Calculated properties

SrSb2S4 [Cc] | r²SCAN + SOC | valence-band spin splitting: 0.00 meV | linear-in-k valence-band spin-splitting parameter: 0.07 eV Å | CB spin splitting: 58 meV
TaV5Cr6 [Cmmm] | r²SCAN | saturation magnetization: 0.32 T | spin polarisation at the Fermi level: -71 %
Bi3GaO6 [P21/c] | r²SCAN shifted to the HSE06 gap | refractive index at 589 nm at 50° to the c axis: 2.64 | refractive index n along [010] at λ = 589 nm: 2.66 | refractive index at 589 nm in a direction 16° from the a axis: 2.67
CoMnTe [F-43m] | r²SCAN | magnetization M: 1.33 μB/atom
SrMg3 [Fm-3m] | r²SCAN | density of states at the Fermi level: 0.54 per eV per atom
Cu3Ga2 [C2/m] | r²SCAN | average Bader volume of Cu: 12.3 Å³ | average Bader volume of Ga: 13.5 Å³
K2NaPuF6 [P21/c] | r²SCAN | Pu–F nearest-neighbor distance: 2.27 Å | Na–F nearest-neighbor distance: 2.31 Å | K–F nearest-neighbor distance: 2.64 Å
CdGeAsP [Cc] | r²SCAN | energy separation between the two highest valence bands: 0.17 eV
MoRhSi [Pnma] | r²SCAN | 4d-projected local density of states at the Fermi level per eV per molybdenum atom: 0.47 | 4d-projected local density of states at the Fermi level per eV per rhodium atom: 0.19 | 3p-projected local density of states at the Fermi level per eV per silicon atom: 0.048
Ag5PTe2S4 [Amm2] | r²SCAN | ΔHf: -0.14 eV/atom
CsWAsO6 [Ima2] | r²SCAN | W–O nearest-neighbor distance: 1.81 Å | As–O nearest-neighbor distance: 1.82 Å | Cs–O nearest-neighbor distance: 3.01 Å
LaPaN2Se [I4mm] | r²SCAN | energy separation between the two highest valence bands: 0.00 eV
Pa2N3H [C2/m] | r²SCAN | volume: 13.2 Å³ per atom
MgNiPtGa [I-4m2] | r²SCAN | real permittivity ε′ at 633 nm: -5.6 | dielectric loss factor ε″ at 633 nm wavelength: 15
Ba3SeS2 [P-3m1] | r²SCAN+rVV10 shifted to the HSE06 gap | threshold energy for direct absorption of 1 per micrometer: 3.13 eV | calculated offset of the absorption onset above the band gap: 0.19 eV | threshold energy for direct absorption of 10 per micrometer: 3.41 eV | direct-transition absorption coefficient α(589 nm): 0.00 per μm | ideal solar conversion efficiency of a 0.5 micron thick PV cell without phonon-assisted absorption: 3.0 %
MnP-type IrSi | r²SCAN | density of states at the Fermi level: 0.35 per eV per atom